## ScHS (space group P213)
DFT-r2SCAN results
E$_f$: -1.5 eV/atom

## barium mercury telluride BaHg$_2$Te$_3$ (space group P-62m)
r2SCAN+rVV10 results
crystal density: 5.66 g/cm3
formation energy ΔE$_{cp}$ relative to the most competing phases: 131 meV atom⁻¹
cohesive energy per atom: 2.53 eV/atom

## lithium chromium oxide LiCrO$_2$ (space group Fd-3m), temperature: 300, grain: 20
Boltzmann equation in r2SCAN+U results
average frequency-normalised phonon broadening at room temperature from r2SCAN+U Boltzmann transport calculations: 1.64 %

## Eu2FeH6 (space group Fm-3m)
Boltzmann equation in r2SCAN results
remark: without scattering by spins
worst-direction phonon thermal conductivity k$_{ph}$ at room temperature (Boltzmann transport, r2SCAN): 12.74 W m-1 K-1
Tr(κ$_L$)/3 (r2SCAN, T = 300 K): 12.74 W m-1 K-1

## TaOBr3 (space group P42/mnm)
DD-RSH-CAM with spin-orbit coupling results
calculated E$_g$: 4.4 eV

## Be$_3$GeP$_2$S$_2$ (space group P-4m2)
DFT-r2SCAN results
crystal density: 2.93 g/cm3
formation energy ΔE$_{cp}$ relative to the most competing phases: 30 meV atom⁻¹
cohesive energy per atom: 4.25 eV/atom

## NbVO5 (space group C2)
Meep, on r2SCAN+U with the gap of HSE06 results
wire-grid polarisation extinction ratio for 248 nm light: 38.6 dB
transmission of the wire grid at 248 nm: 42 %

## MgAl$_2$BiSbTe (space group P3m1)
G0W0 with spin-orbit coupling results
calculated E$_g$: 0.9 eV

## Ta-Re compound TaRe (space group Pm-3m)
DFT-r2SCAN results
E$_f$: -0.5 eV/atom

## Rb$_3$Ba$_4$AgHf$_2$Zr$_2$Nb$_4$O$_{24}$ (space group Cmm2)
DFT-r2SCAN results
bulk modulus B$_0$: 176 GPa

## K-Ag-Au compound K$_3$AgAu$_3$ (space group Cmcm)
r2SCAN+rVV10 results
E$_f$: -0.2 eV/atom

## cesium bismuth telluride Cs$_3$BiTe$_3$ (space group C2/c)
r2SCAN+rVV10 results
E$_f$: -1.0 eV/atom

## rhodium vanadium oxide RhVO$_4$ (space group P2/c)
Meep, on r2SCAN+U results
wire-grid polarisation extinction ratio for 365 nm light: 19.7 dB
transmission of the wire grid at 365 nm: 69 %

## TmOBr (space group P4/nmm)
r2SCAN+D4 results
crystal density: 7.41 g/cm3
formation energy ΔE$_{cp}$ relative to the most competing phases: -84 meV atom⁻¹

## BeCdSn2P4 (space group I-4)
a model fitted to full electron-phonon transport (PBEsol, on bands fitted to HSE06's, with spin-orbit coupling) results
n-type PF_max: 26 μW/(cm K²)

## Re-Ir-Al compound Re$_2$IrAl$_2$ (space group I4/mmm)
DFT-r2SCAN results
volume: 14 A^3/atom